Simulation summary

revPBE gives Ni2GaBi (Pmn21) (+0.8% biaxial strain in the (001) plane) a DOS within ~0.2 eV of EF of 0.608 states/eV per atom.
r2SCAN+D3(BJ) gives MgGeAs2 (R-3m) a DOS within ~0.2 eV of EF of 0.498 states/eV per atom and a mean Fermi speed of 6.261 10⁵ m/s.
revTPSS predicts that CsCl-type InSe (Pm-3m) (remark: doubtful) has a DOS within ~0.2 eV of EF of 0.326 states/eV per atom.
PBE predicts that NbTiSi4 (F222) ((001) in-plane biaxial strain of -2.25%) has a DOS within ~0.2 eV of EF of 0.267 states/eV per atom.
LAK gives NiCoIn (P3m1) a DOS within ~0.2 eV of EF of 0.692 states/eV per atom, a spin polarisation in the vicinity of the Fermi level of -50.40 % and a highest spin magnetic moment among all atomic sites of 2.105 μ_B.
PBEsol gives VTiO4 (Cmmm) a DOS within ~0.2 eV of EF of 0.464 states/eV per atom, a spin polarisation in the vicinity of the Fermi level of 97.33 % and a highest spin magnetic moment among all atomic sites of 0.917 μ_B.
optB88-vdW gives Si3CGe2 (P3m1) (ε_biax = +3% in the (0001) plane, all other strains zero) a DOS within ~0.2 eV of EF of 0.082 states/eV per atom.
r2SCAN gives IrZr2 (I4/mcm) ((001) in-plane biaxial strain of +0.5%) a DOS within ~0.2 eV of EF of 0.998 states/eV per atom, a strain energy of 1.002 meV/atom and an average in-plane normal stress (+ tensile, − compressive) of 1.506 GPa.
r2SCAN gives Hf2NbTi2C5 (Imm2) (-1% biaxial strain in the (001) plane) a DOS within ~0.2 eV of EF of 0.191 states/eV per atom, a strain energy of 4.433 meV/atom and an average in-plane normal stress (+ tensile, − compressive) of -6.316 GPa.
PBE+D3(BJ) gives LuTe (P63/mmc) a DOS within ~0.2 eV of EF of 0.789 states/eV per atom, a mean Fermi speed of 4.045 10⁵ m/s and an energy relative to the rock-salt phase of -47.94 meV/atom.
PBEsol gives W4MoC5 (Cm) (-3% uniaxial strain along [010]) a DOS within ~0.2 eV of EF of 0.157 states/eV per atom, a strain energy of 20.64 meV/atom and a stress along the uniaxial loading direction (positive for tension) of -20.86 GPa.
LAK gives Pt3Cu (Pmmm) (at 5 GPa) a DOS within ~0.2 eV of EF of 1.244 states/eV per atom.
PBEsol gives ZnCuO2 (P-4m2) a DOS within ~0.2 eV of EF of 0.654 states/eV per atom, a mean Fermi speed of 1.896 10⁵ m/s, a spin polarisation in the vicinity of the Fermi level of -38.75 % and a highest spin magnetic moment among all atomic sites of 0.488 μ_B.
PBE gives ordered Sn0.25Si0.25Ge0.5 (R3m) ((0001) in-plane biaxial strain of +3%) a DOS within ~0.2 eV of EF of 0.069 states/eV per atom, a strain energy of 17.40 meV/atom and an average in-plane normal stress (+ tensile, − compressive) of 3.489 GPa.
WC gives delta-AuSn (P63/mmc) (+2% uniaxial strain along [11-20], other dimensions held) a DOS within ~0.2 eV of EF of 0.328 states/eV per atom and a mean Fermi speed of 11.51 10⁵ m/s.
PBEsol predicts that Ga2InBAs4 (P3m1) has a DOS within ~0.2 eV of EF of 0.069 states/eV per atom.
PBE gives Ti4CN3 (Pmmm) ((001) in-plane biaxial strain of +3%) a DOS within ~0.2 eV of EF of 0.389 states/eV per atom.
r2SCAN predicts that MoTi (Cmmm) has a DOS within ~0.2 eV of EF of 1.147 states/eV per atom and a mean Fermi speed of 4.514 10⁵ m/s.
PBE gives NbTi3Si2Ge2 (Pmmm) (pressure: 8 GPa) a DOS within ~0.2 eV of EF of 0.597 states/eV per atom.
LDA predicts that Pt2Cu3Al5 (P4/mmm) (+1.5% biaxial strain in the (001) plane) (remark: doubtful) has a DOS within ~0.2 eV of EF of 0.325 states/eV per atom.
PBE gives Ti2CN (R-3m) ((0001) in-plane biaxial strain of +1%) a DOS within ~0.2 eV of EF of 0.338 states/eV per atom, a mean Fermi speed of 5.815 10⁵ m/s, a strain energy of 3.183 meV/atom and an average in-plane normal stress (+ tensile, − compressive) of 5.667 GPa.
PBEsol predicts that AgCuAl2 (Fm-3m) has a DOS within ~0.2 eV of EF of 0.390 states/eV per atom and a mean Fermi speed of 8.793 10⁵ m/s.
RPBE predicts that MnS2 (Pnnm) ((001) in-plane biaxial strain of +3%) (remark: doubtful) has a DOS within ~0.2 eV of EF of 0.283 states/eV per atom.
PBE gives SnMgLi2Ge2 (R3m) (ε_biax = +1.6% in the (0001) plane, all other strains zero) a DOS within ~0.2 eV of EF of 0.174 states/eV per atom, a strain energy of 3.182 meV/atom and an average in-plane normal stress (+ tensile, − compressive) of 1.533 GPa.